Calculated properties

When the H adatom on the (110) surface of cubic NiAl (nickel monoaluminide) (Pm-3m) (bulk-terminated stepped (5 4 -1) surface, step edge along [1-11], terrace width 10.5 Å, one H per 9.9 Å of step length, step site coordinated to 1 Ni at the foot of the step and 1 Ni on the terrace) is calculated with PBEsol (remark: not checked against measurements; on a coarse k-mesh; may be a saddle), the energy above its best site at the step is 0.21 eV.
When adsorbed atomic Br on the (110) surface of Mo (Im-3m) (unreconstructed, with the step along [1-11], on the vicinal (5 4 -1) surface with terraces 11.5 Å wide, one Br per 8.1 Å of step, with Br at the step, bonded to 2 Mo of the terrace and 1 Mo of the step's edge) is calculated with PBEsol (remark: not checked against measurements; on a coarse k-mesh; may be a saddle), the energy above its best site at the step is 0.29 eV.